Calculated properties

otherwise hydrogen-terminated Si(110) surface, band of the bend of H bonded to Ge and Si (the higher in wavenumber of 2 such; one mode per cell) at the reacting site after the step GeH3* → GeH* + H2(g) (at two bonded surface atoms (Si-GeH3 and Si-H)), 1.3 nm² surface cell; DFT-PBEsol (remark: the product may have lower forms); harmonic vibrational frequency: 832 cm^-1
α-cristobalite SiO₂(101) surface with 4.9 single silanol groups per nm², band of the scissor of SiH2 bonded to two O (one mode per cell) at the reacting site after the step O-SiH2I* + H2O → O-SiH2(OH)* + HI (earlier: SiH2I2 binds at O-H and loses I as HI), 1.6 nm² surface cell; r2SCAN+rVV10 (remark: such values missed their lab check in r2SCAN+rVV10; the product may have lower forms); harmonic vibrational frequency: 984 cm^-1